First-principles data

- BaPt2Ga [Pmmn]: DFT (r2SCAN) ρλ along the worst axis 94.8 ×10⁻¹⁶ Ω m²
- Sr2Ir3Sn [R-3m]: DFT (r2SCAN) ρλ along the worst axis 17.9 ×10⁻¹⁶ Ω m²